Formula & System & Theory & Remark & Δz of Mg from the topmost clean-surface atoms (positive outward) [Å] & Mg displacement from the ideal lattice site [Å] & Nearest Mg–Ti separation [Å] & Bader charge on Mg [e] & Maximum relaxation distance of any host atom [Å] \\
\hline
magnesium replacing one silicon atom in the outermost layer of the (0001) surface of Ti5Si3 terminated by silicon and titanium & Mg relaxes off the site & rev-vdW-DF2 & not fully relaxed & 1.04 & 1.09 & 2.95 & 0.41 & 0.49 \\